## α-cristobalite SiO2(101) surface with 4.9 single silanols/nm², etch step (*O)3SiF + H2S(g) → (*O)2SiF(SH) + *OH (H2S breaking the Si-O back bond), 1.63 nm² slab model
HSE06-D3(BJ)//r²SCAN+rVV10 with a CCSD(T) cluster correction results
remark: r2SCAN+rVV10 missed its lab check on barriers
ΔE‡ relative to the adsorbed reactants: 2.21 eV
transition-state energy relative to the separated reactants: 1.72 eV
reverse activation energy: 0.45 eV

## mono-H-terminated Si(100)-(2×1) (one H bonded to each dimer atom), etch step F2(g) → F (on a further Si and a further Si) + F (on the site's own Si), with the surface's Si-Si parted (the first reaction of F2 near the Si-Si dimer bond of (*Ge)(*Si)(*SiH)SiH; Ge in place of one of the site's Si neighbours), A = 1.18 nm² per surface cell
r²SCAN+rVV10 results
remark: this method missed its lab check on barriers; another bond may react more easily; no saddle was found
activation barrier from the start of the path: 0.00 eV